At the LC-ωPBE-D3(BJ)/SMD//B3LYP-D4 with no outer waters level, the aqueous conversion of [Co(C7H4O3)(H2O)4] (octahedral, quartet, ligand bound by 1 carboxyl O and 1 phenolic O) to [Co(C7H4O3)(H2O)3] (trigonal bipyramidal, quartet, ligand bound by 1 carboxyl O and 1 phenolic O) (balanced by liquid water; ligand, in any protonation state: salicylate) (remark: not checked against measurements) shows a standard ΔG at 25 °C of 3.5 kJ/mol.
According to ωB97M-V/SMD//B3LYP-D4, the Si(SiH3)2(OH)-H + H2O2 + F⁻ reaction in water oxidizing the Si-H bond (silicon cluster model) (3 additional explicit water molecules, 1 M preassociated etchant, stepwise oxidation) (remark: this method missed its lab check) has an electronic energy of the reactant complex relative to the isolated reactants of -40.9 kJ/mol, an electronic energy of the first saddle point (Si–O bond making with H transfer) relative to the separated-reactant asymptote of 2.0 kJ/mol, an electronic energy ΔE of the addition intermediate referenced to the free reactants of -2.2 kJ/mol, a TS2 electronic energy relative to separated reactants (H-O forms, Si-H breaks, O-O breaks, H transfer) of 51.2 kJ/mol and a ΔE_el(separated reactants → product complex) of -483.9 kJ/mol.
According to rev-vdW-DF2 with HSE06 band edges, a B substitutional on O (B(O)) in rutile germania (space group P4_2/mnm, #136) (μ_i = μ_i(pure element) for every species) (remark: not checked against measurements) has a defect formation energy at mid-gap of 2.74 eV and a most stable charge state with the Fermi level at midgap of 3 e.
At the r2SCAN meta-GGA level, a vacancy–Ta defect pair (V(O)–Ta(Hf)) in HZO (space group Pc, #7) (polar orthorhombic phase, alternating Hf/Zr (001) layers, charge state +1, O site coordinated by 2 Hf (2.13–2.25 Å) and 2 Zr (2.13–2.26 Å)) shows an average net Bader charge of 2 oxygen atoms at a distance of 2.0 Å from the defect centre of -1.33 e, a Bader effective charge of an individual O atom at a distance of 2.1 Å from the defect center of -1.34 e, a Bader effective charge of an individual Zr atom at a distance of 2.6 Å from the defect center of 2.48 e, an average net Bader charge of 2 oxygen atoms at a distance of 2.7 Å from the defect centre of -1.29 e, a Bader effective charge of an individual Zr atom at a distance of 2.7 Å from the defect center of 2.53 e and a Bader effective charge of an individual Hf atom at a distance of 2.9 Å from the defect center of 2.58 e.
At the r²SCAN on HSE06 geometries level, a Cu–Ga defect pair (Cu(i)–Ga(Si)) in alpha-quartz silicon dioxide (space group P3_221, #154) (charge -1, spin 1/2, about C1 symmetry, nucleus: Ga with 4 O at 1.77 to 1.85 Å, part of the defect, 2.82 Å from the atom with the most spin) (remark: this charge is never the stable one; the isotropic part lacks core polarization; in a test radical the isotropic part was over 25% off the all-electron value) shows an isotropic hf interaction constant a of ⁶⁹Ga of 13.4 MHz and a dipolar hyperfine coupling T(⁶⁹Ga) (A∥ = A_iso + 2T) of 0.25 MHz.
According to RPBE on r²SCAN geometries, the recoil ejection of AlF3 from the surface of fluorinated α-Al2O3(0001), with 15.3 bridging F per nm² (kick along the outward normal to the group AlF3 as a whole with ligands that it shared with its neighbours, which has 3 Al-O and 3 F-Al bonds to the surface and whose Al lies 0.84 Å below the highest atom, 1.37 nm² cell at 0 K) (remark: not checked against measurements) has an energy to remove a neutral AlF3 fragment to infinity without any relaxation of 6.57 eV.
At the HSE06-D3(BJ)//r²SCAN+rVV10 level, the ligand transfer F* + Al(C2H5)3 → C2H5* + AlF(C2H5)2, which hands C2H5 to a top Li atom (originally bonded to 5 F) on LiF(100) (1.18 nm² cell) (remark: not checked against measurements) shows a reactant adsorption energy before reaction (negative means binding) of -1.51 eV, an overall reaction energy, separated reactants to separated products of 1.50 eV, a final-state energy before desorption, relative to the separated reactants of 0.53 eV and a product desorption energy of 0.97 eV.
According to DFT-LDA, a bilayer of WSSe (Se-W-S from the bottom) on WSSe (S-W-Se from the bottom) sliding from AbA BcB to AbA CaC stacking (with +4% biaxial strain applied, stacking notation starts at the bottom, capitals mark anions) (remark: the same calculation in r2SCAN+rVV10 missed its lab check) has a shear soliton width (Frenkel-Kontorova model) of 3.45 nm.
According to ωB97M-V without VV10//ωB97X-D3(BJ), gaseous ScCp2(SH) (name: bis(cyclopentadienyl)(sulfanyl)scandium) has a permanent electric dipole moment of 3.29 D.
According to rev-vdW-DF2//r²SCAN+rVV10, the etch reaction CaF2(s) + 2 H(Me2amd)(g) → Ca(Me2amd)2(g) + 2 HF(g) (Me2amd = N,N'-dimethylacetamidinate) of CaF2 (bulk) (space group Fm-3m) (remark: only r2SCAN+rVV10 has a lab check's verdict) has an overall reaction energy, normalized per atom removed of 4.84 eV.
According to harmonic transition-state theory on rev-vdW-DF2, CH3CH2I* → CH2CH2I* + H* on Ru(0001) at a DMBD precoverage of 1.3 nm⁻² (1.59 nm² cell, dmbd: 2,3-dimethylbutadiene) (remark: this method missed its lab check on clean surfaces' barriers; any barrier to entering the layer is left out; may be too fast, as any rise to the separated fragments isn't counted; a reactant or product has no intact minimum; further bonds break past the saddle) has a log10 of the reactive sticking coefficient at 300 °C, neglecting site blocking by the layer of 0.0.
At the rev-vdW-DF2 with HSE06 band edges level, an In substitutional on Bi (In(Bi)) in paraguanajuatite (bismuth(III) selenide) (μ_i = μ_i(pure element) for every species) (remark: not checked against measurements) shows a defect formation energy at mid-gap of -0.20 eV and a most stable charge state with the Fermi level at midgap of 0.00 e.